Computed values

| Formula | Space group | Functional | Result |
|---|---|---|---|
| Ca2HfVO6 | P21/c | r²SCAN+U | electron effective mass along b 0.75 mₑ; electron effective mass along a 1.1 mₑ |
| triclinic Li3FeIrO5 | P-1, No. 2 | r²SCAN+U | electron mass 22° off the ab-plane normal 24 mₑ |
| orthorhombic Li2AgNbS4 | Pmn21, No. 31 | r2SCAN | electron effective mass along a 1.6 mₑ; electron effective mass along the c axis 2.9 mₑ; electron effective mass along b 8.0 mₑ |
| monoclinic Na2Pb2O3 | C2/m, No. 12 | r²SCAN+rVV10 | electron effective mass along b 0.42 mₑ; electron effective mass perpendicular to the ab plane 1.1 mₑ; electron effective mass along a 1.7 mₑ |
| monoclinic RbC2N3 | P21/c, No. 14 | r2SCAN | electron effective mass along a 4.5 mₑ |
| triclinic C18H14O3 | P-1, No. 2 | r²SCAN+rVV10 | me* at 5° from the (100) plane normal 1.2 mₑ; effective mass of electrons at an angle of 4° to the crystallographic b axis 3.7 mₑ |
| rhombohedral Ba3Mn2IrO9 | R-3m, No. 166 | r²SCAN+U | me* (∥ ab) 3.7 mₑ; electron effective mass along the c axis 6.9 mₑ |
| tetragonal Cu3In3SiSe8 | P-4, No. 81 | r²SCAN+rVV10 | me* (∥ ab) 0.11 mₑ; electron effective mass along the c axis 0.18 mₑ |